Calculated properties

Zn2HgMg2Te5 in Imm2, neutral tellurium-site vacancy (VTe) (next to 2 Hg and 2 Zn), 30-atom cell, chemical potentials of the pure elements by HSE06 hybrid DFT → defect formation enthalpy ΔHf 1.87 eV
(110) Hg2Rb4O surface in C2/m, 12.3 Å thick film by DFT (PBEsol) → surface energy 0.15 J/m²
Pd14MnMg in P4/mmm, neutral antisite manganese on the palladium sublattice (MnPd) (site 1 of 5), 32 atoms per supercell by r2SCAN+rVV10 → near-Fermi-level density of states (DOS, window half-width ≈ 0.4 eV) 0.912 states/eV per atom, near-EF spin polarization -14.13 %, net magnetic moment of the simulation cell (spin only) 18.34 μB, largest atomic spin magnetic moment 4.286 μB
Cu6PtPdCdMg3 in R3m by PET-OMat-S (machine-learned potential) → vt (polycrystal) 2.300 km/s, elastic Debye temperature θD 309.8 K
AlPS4 (aluminum thiophosphate) in C2/m, neutral interstitial phosphorus (P_i), 48 atoms per supercell by r2SCAN+D3(BJ) (remark: doubtful: the result may have an error that comes from the set-up or the analysis) → largest atomic spin magnetic moment 0.246 μB
In2ZnLaMg in I-4m2, silicon atom occupying an indium lattice site (SiIn), on 1 of 10 sublattice sites by r2SCAN meta-GGA → near-Fermi-level density of states (DOS, window half-width ≈ 0.4 eV) 0.305 states/eV per atom
SrSn2Te3 in C2/m, (010) surface, 20.5 Å film by HSE06 hybrid DFT (remark: doubtful: it includes the strain energy of another functional's geometry) → surface energy 0.41 J/m²
(100) Zn2Pd5Mg surface in I4/mmm, 4.1 Å thick film by r2SCAN meta-GGA → surface energy 1.46 J/m²